First-principles data

HfO₂ with an amorphous structure, reaction Hf-O + H2O → Hf-OH + H-O of one molecule with one Hf-O bond, at one 2.08 Å bond picked for a low transition state, with the attacked Hf bonded to 6 O, and the leaving O to 3 Hf at angles of 106° and 147° to the bond, before the molecule comes | r²SCAN+rVV10 (remark: a learned potential made the glass) | q_Bader(attacked Hf): 2.65 e | net Bader charge on the departing O: -1.31 e
conversion of surface-bound WO₂Cl₂ and SiH₃ into surface-bound WO₂Cl and SiH₃Cl on W(110) | harmonic transition-state theory on rev-vdW-DF2 (remark: this method missed its lab check on barriers) | log₁₀(k_−1/s⁻¹), reverse step, per site with θ = 1 for each reacting adsorbate, T = 300 °C: 3.9
neutral In atom interacting with a second neutral In atom in vacuum, lowest potential curve found, separated-atom asymptote set to zero | scalar-relativistic CCSD(T) (remark: not checked against measurements) | interaction energy ΔE_int at 2.6 Å: -0.926 eV
H_i close to the Ge(001)–GeO₂ boundary, 4.2 Å from interface 1 into the Ge, q = +1: bonded to 2 Ge, q = -1: bonded to 1 Ge | HISS (remark: one site in one model; its rebonding leaves an atom further out short of a bond; the same calculation in HSE06 missed its lab check) | effective electron correlation energy, U_eff, of the defect in charge state 0: -0.02 eV
W adatom on freestanding monolayer 2H-WSe₂ under 2% biaxial tensile strain | HSE06 hybrid DFT (remark: the same atoms are lower as another defect; such sites, shapes and spins missed their lab check) | net spin polarization N_↑ − N_↓ in the +1 charge state: 1 μ_B | net spin polarization N_↑ − N_↓ in the 0 charge state: 0.0 μ_B | net spin polarization N_↑ − N_↓ in the -1 charge state: 1 μ_B | net spin polarization N_↑ − N_↓ in the -2 charge state: 0.0 μ_B
bare GaAs(110), C atom (bonded to 2 O and C) of intact adsorbed acetic acid, coverage 0.74 per nm² | r²SCAN+rVV10 | minimum bond distance r_min(C–O): 1.24 Å | distance from C to its farthest bonded O neighbor: 1.31 Å | carbon–carbon bond length: 1.48 Å | height relative to the topmost heavy atom of the surface before adsorption: 2.0 Å
the gas-phase dissociative electron attachment e⁻ + RhCl2(OH) → RhCl(OH)⁻ + Cl | CCSD(T)//ωB97X-D3(BJ) (remark: not checked against measurements; some of this molecule's thresholds have a large triples correction; a ground state's spin is unsure) | minimum energy thermochemically required for the reaction at 0 K: -0.31 eV
interstitial oxygen in amorphous indium gallium zinc oxide (In:Ga:Zn = 3:1:2), peroxide site, bond lengths at q = 0: O–In 2.15 and 2.17 Å on one end, O–Zn 2.00 Å and O–In 2.26 Å on the other | r2SCAN meta-GGA (remark: a learned potential made the glass; not checked against measurements, and a related check on crystals missed; a single hole may be bound too weakly; one site in one model) | (0/-1) acceptor level below the conduction band: 0.69 eV | (-1/-2) double acceptor level below the conduction band: 0.66 eV | (0/-1) acceptor level above the valence band: 0.45 eV | (-1/-2) double acceptor level above the valence band: 0.49 eV